Computed values

| Crystal | Method | Remark | Result |
|---|---|---|---|
| amorphous Zn75In17Sn8 oxide | r²SCAN+rVV10 | a learned potential made the glass | harmonic heat capacity (100 K) 0.213 J/(g K); harmonic heat capacity (150 K) 0.302 J/(g K); harmonic heat capacity (200 K) 0.368 J/(g K); harmonic heat capacity (250 K) 0.416 J/(g K); harmonic heat capacity (300 K) 0.449 J/(g K); harmonic heat capacity (400 K) 0.490 J/(g K) |
| amorphous Ge14S47Se23Te16 | r²SCAN+rVV10 | a learned potential made the glass | harmonic heat capacity (100 K) 0.239 J/(g K); harmonic heat capacity (150 K) 0.294 J/(g K); harmonic heat capacity (200 K) 0.326 J/(g K); harmonic heat capacity (250 K) 0.346 J/(g K); harmonic heat capacity (300 K) 0.358 J/(g K); harmonic heat capacity (400 K) 0.371 J/(g K) |
| C0.63B0.32H0.05 glass (mass density 2.732 g cm⁻³) | r²SCAN+rVV10 | a learned potential made the glass; the glass is under strong stress | harmonic heat capacity (100 K) 0.110 J/(g K); harmonic heat capacity (150 K) 0.270 J/(g K); harmonic heat capacity (200 K) 0.461 J/(g K); harmonic heat capacity (250 K) 0.661 J/(g K); harmonic heat capacity (300 K) 0.852 J/(g K); harmonic heat capacity (400 K) 1.18 J/(g K) |
| Sn0.8Zn0.2O1.8 glass | r²SCAN+rVV10 | a learned potential made the glass | harmonic heat capacity (500 K) 0.456 J/(g K); harmonic heat capacity (600 K) 0.471 J/(g K) |
| amorphous Sn75Zn14In11 oxide | r²SCAN+rVV10 | a learned potential made the glass | harmonic heat capacity (100 K) 0.162 J/(g K); harmonic heat capacity (150 K) 0.240 J/(g K); harmonic heat capacity (200 K) 0.302 J/(g K); harmonic heat capacity (250 K) 0.348 J/(g K); harmonic heat capacity (300 K) 0.381 J/(g K); harmonic heat capacity (400 K) 0.424 J/(g K) |
| glassy B26Fe69W5 | r2SCAN meta-GGA | a learned potential made the glass | harmonic heat capacity (500 K) 0.460 J/(g K); harmonic heat capacity (600 K) 0.470 J/(g K) |
| Ge28Sb16Se27Te29 glass | r²SCAN+rVV10 | a learned potential made the glass | harmonic heat capacity (500 K) 0.251 J/(g K); harmonic heat capacity (600 K) 0.252 J/(g K) |
| C0.95Si0.05 glass (mass density 3.284 g cm⁻³) | r²SCAN+rVV10 | a learned potential made the glass | harmonic heat capacity (100 K) 0.0574 J/(g K); harmonic heat capacity (150 K) 0.160 J/(g K); harmonic heat capacity (200 K) 0.302 J/(g K); harmonic heat capacity (250 K) 0.465 J/(g K); harmonic heat capacity (300 K) 0.631 J/(g K); harmonic heat capacity (400 K) 0.931 J/(g K) |
| Ge31Sb7Se62 glass | r²SCAN+rVV10 | a learned potential made the glass | harmonic heat capacity (100 K) 0.214 J/(g K); harmonic heat capacity (150 K) 0.257 J/(g K); harmonic heat capacity (200 K) 0.277 J/(g K); harmonic heat capacity (250 K) 0.289 J/(g K); harmonic heat capacity (300 K) 0.295 J/(g K); harmonic heat capacity (400 K) 0.302 J/(g K) |
| Ge16In12Se72 glass | r²SCAN+rVV10 | a learned potential made the glass | harmonic heat capacity (500 K) 0.297 J/(g K); harmonic heat capacity (600 K) 0.299 J/(g K) |
| As19Ge11Se70 glass | r²SCAN+rVV10 | a learned potential made the glass | harmonic heat capacity (100 K) 0.222 J/(g K); harmonic heat capacity (150 K) 0.265 J/(g K); harmonic heat capacity (200 K) 0.286 J/(g K); harmonic heat capacity (250 K) 0.298 J/(g K); harmonic heat capacity (300 K) 0.305 J/(g K); harmonic heat capacity (400 K) 0.312 J/(g K) |
| Ag10Ge17S73 glass | r²SCAN+rVV10 | a learned potential made the glass | harmonic heat capacity (500 K) 0.512 J/(g K); harmonic heat capacity (600 K) 0.519 J/(g K) |
| Hf0.82Lu0.18O1.91 glass | r²SCAN+rVV10 | a learned potential made the glass | harmonic heat capacity (500 K) 0.313 J/(g K); harmonic heat capacity (600 K) 0.323 J/(g K) |
| amorphous Mo70N30 | r2SCAN meta-GGA | a learned potential made the glass; some cells are partly ordered | harmonic heat capacity (500 K) 0.325 J/(g K); harmonic heat capacity (600 K) 0.332 J/(g K) |
| Hf0.71La0.23Al0.06OxNy glass (N/(N+O) = 0.36) | r²SCAN+rVV10 | a learned potential made the glass | harmonic heat capacity (500 K) 0.313 J/(g K); harmonic heat capacity (600 K) 0.323 J/(g K) |
| amorphous W80La20 | r2SCAN meta-GGA | a learned potential made the glass; the alloy has partly unmixed | harmonic heat capacity (500 K) 0.141 J/(g K); harmonic heat capacity (600 K) 0.142 J/(g K) |